{"formula": "Ba3MgFe2O9", "sg": "P-3m1", "xc": "r2SCAN+rVV10", "largest spin moment on one atom [μB]": 2.355}
{"formula": "TiGa2", "sg": "I4_1/amd", "case": "(001)-oriented surface, 6.0 Å film", "xc": "vdW-DF-cx", "calculated band gap [eV]": 0.00}
{"formula": "Ni2AuIn4", "case": "(10-11) film, about 7 Å thick (on the ordered crystal's own axes)", "xc": "PBEsol", "work function [eV]": 4.11}
{"formula": "NaGeF2Br", "sg": "P2_1/m", "xc": "PBEsol", "remark": "doubtful: it relaxed to a cell whose proportions differ from the given one's by over 8%", "hole mass (harmonic mean over directions) [m_e]": 1.247, "highest zone-centre vibration of the computed cell [cm⁻¹]": 451.9}
{"formula": "K2NaCdF6", "sg": "I4/m", "case": "neutral F vacancy defect (VF) (4-fold site), 30-atom cell, from the pure elements", "xc": "PBEsol", "defect formation energy [eV]": 0.51}
{"formula": "In4PAsSb2", "sg": "Amm2", "xc": "HSE06", "calculated gap between filled and empty levels [eV]": 0.196}
{"formula": "β-zirconium monosilicide", "sg": "Cmcm", "case": "(100)-oriented surface, 11.2 Å film", "xc": "r2SCAN", "mean distance to the nearest neighbour [Å]": 2.572, "distance between the film's outermost nuclei [Å]": 9.719, "shortest distance between two atoms [Å]": 2.418}
{"formula": "WAlN2", "sg": "P3m1", "case": "(11-20)-oriented surface, 7.5 Å film", "xc": "optB88-vdW", "calculated band gap [eV]": 0.00}
{"formula": "Cu2In2S3Te", "sg": "C2", "case": "Cd dopant on a Cu site (CdCu), 1 in 8", "xc": "MACE-MPA-0 (machine-learned potential)", "substitution energy [eV]": -0.17}
{"formula": "312 MAX phase Hf3C2Sn", "case": "Cd dopant on a Sn site (CdSn), 1 in 6", "xc": "r2SCAN", "density of states within about 0.4 eV of the Fermi level [states/eV per atom]": 0.225}
{"formula": "SrPtSb", "sg": "P-6m2", "case": "(11-20)-oriented surface, 4.5 Å film", "xc": "r2SCAN", "mean distance to the nearest neighbour [Å]": 2.776, "distance between the film's outermost nuclei [Å]": 3.403, "shortest distance between two atoms [Å]": 2.597}
{"formula": "cadmium monoxide (CdO)", "sg": "P6_3/mmc", "case": "(0001)-oriented surface, 11.8 Å film", "measured": "bulk CdO (Fm-3m): optical gap 2.5 eV (direct)", "xc": "HSE06", "calculated band gap [eV]": 1.52}
{"formula": "Ta2W3Mo2", "sg": "C2/m", "case": "neutral Mo-on-Ta antisite (MoTa), 28-atom cell, from the pure elements", "xc": "HSE06", "remark": "doubtful: it includes the strain energy of another functional's geometry", "defect formation energy [eV]": 0.28}
{"formula": "Ba2PtNi", "sg": "R3m", "case": "(11-20)-oriented surface, 6.5 Å film", "xc": "PBEsol", "density of states within about 0.2 eV of the Fermi level [states/eV per atom]": 0.930, "spin polarisation near the Fermi level [%]": -5.10, "largest spin moment on one atom [μB]": 0.399}
{"formula": "YNi2In", "sg": "P63/mmc", "case": "neutral Ni-on-In antisite, 32-atom cell", "xc": "HISS", "density of states within about 0.4 eV of the Fermi level [states/eV per atom]": 0.428}
{"formula": "L12 Ag3In", "case": "Lu dopant on an Ag site (LuAg), 1 in 24", "xc": "HSE06", "remark": "doubtful", "substitution energy [eV]": -0.65}